DFT results

Palladium replacing copper (Pd_Cu) (next to 6 Al and 6 Cu) in rhombohedral Ag2Cu2Al3 in R3m (1 in 8) was studied in r²SCAN, where its lattice parameter along the a axis equals 2.837 angstrom, its lattice constant c equals 45.17 angstrom, its avg. dopant–NN distance (12 neighbors) equals 2.719 angstrom and its atomic volume change ΔΩ/Ω0 equals 0.423 %.
Within r²SCAN, cadmium replacing indium (Cd_In) (site 1 of 2) in rhombohedral ScInO3 in R3 (1 in 8) is found to have a lattice parameter along the a axis of 5.463 angstrom, a lattice constant c of 15.10 angstrom, an avg. dopant–NN distance (6 neighbors) of 2.239 angstrom and an atomic volume change ΔΩ/Ω0 of 0.906 %.